Simulation summary

Calculations on LiAg3Bi2O6 (space group P6322) with r2SCAN yield a ΔEf of -0.88 eV atom⁻¹. Calculations on CeFe8Al4 (space group I4/mmm) with r2SCAN yield a ΔEf of -0.20 eV atom⁻¹.